CHf2Ru6 (space group Fm-3m, no. 225), neutral Ru-on-Hf antisite, 36-atom simulation cell by r²SCAN → density of electronic states g(E) within roughly 0.4 eV on either side of the Fermi level 0.804 states/eV per atom
TaW4S9Te (space group R3m) by optB88-vdW → density of electronic states g(E) within roughly 0.4 eV on either side of the Fermi level 0.167 states/eV per atom
CrNSiTi(11-20) surface (space group R3m, no. 160), t_film = 5.8 Å by HISS → density of electronic states g(E) within roughly 0.2 eV on either side of the Fermi level 0.234 states/eV per atom, spin polarization near E_F 2.46 %, largest local spin magnetic moment μ_spin 3.038 μB
AsB2P (space group Cm, no. 8), Se substituting for P, in-plane biaxial strain of +1.2%, (10-10) orientation (pseudocubic {211}), 1-in-9 substitution by mBEEF (remark: doubtful: it includes the strain energy of another functional's geometry) → energy of substitution 2.47 eV